Computed values

DFT (PBEsol) predicts that monoclinic KCsSb2O4 (C2) (remark: doubtful: it relaxed to a cell whose proportions differ from the given one's by over 8%) has an orientationally averaged electronic relative permittivity εr,∞ of 3.604 and a n∞ (orientational average) of 1.899.
r²SCAN+D3(BJ)-ATM predicts that NaAg3Cl3Br (P4/mmm) has an orientationally averaged electronic relative permittivity εr,∞ of 4.163 and a n∞ (orientational average) of 2.040.